{"compound": "RbCu2VS4", "space_group": "Ama2", "method": "DFT (r2SCAN)", "ρ_calc [g/cm3]": 3.54, "energy relative to the most stable decomposition products [meV/atom]": -19, "cohesive energy E_c [eV atom⁻¹]": 4.11}
{"compound": "Mo2 N7 Sr5", "space_group": "#2", "method": "DFT (r2SCAN)", "ρ_calc [g/cm3]": 4.84, "energy relative to the most stable decomposition products [meV/atom]": -12, "cohesive energy E_c [eV atom⁻¹]": 4.95}
{"compound": "Pt2 Se3 Tl1", "space_group": "#164", "method": "r²SCAN+rVV10", "ρ_calc [g/cm3]": 9.95, "energy relative to the most stable decomposition products [meV/atom]": -63, "cohesive energy E_c [eV atom⁻¹]": 4.25}
{"compound": "Se4 Sn1 Ta2", "space_group": "#44", "method": "DFT (r2SCAN)", "ρ_calc [g/cm3]": 7.89, "energy relative to the most stable decomposition products [meV/atom]": 58, "cohesive energy E_c [eV atom⁻¹]": 4.94, "DOS at E_F [per eV per atom]": 0.36}
{"compound": "Pd20Te7", "space_group": "R-3", "method": "DFT (r2SCAN)", "ρ_calc [g/cm3]": 10.80, "energy relative to the most stable decomposition products [meV/atom]": 0, "cohesive energy E_c [eV atom⁻¹]": 3.91, "DOS at E_F [per eV per atom]": 0.47}
{"compound": "C5 Hf6", "space_group": "#12", "method": "DFT (r2SCAN)", "ρ_calc [g/cm3]": 12.51, "energy relative to the most stable decomposition products [meV/atom]": -14, "cohesive energy E_c [eV atom⁻¹]": 8.02, "DOS at E_F [per eV per atom]": 0.21}
{"compound": "Li1 Sb1 Sr1", "space_group": "#62", "method": "r²SCAN+rVV10", "ρ_calc [g/cm3]": 4.41, "energy relative to the most stable decomposition products [meV/atom]": -86, "cohesive energy E_c [eV atom⁻¹]": 3.26}
{"compound": "Co5 Fe2", "space_group": "#12", "method": "DFT (r2SCAN)", "ρ_calc [g/cm3]": 8.59, "energy relative to the most stable decomposition products [meV/atom]": 11, "cohesive energy E_c [eV atom⁻¹]": 4.82, "DOS at E_F [per eV per atom]": 0.70}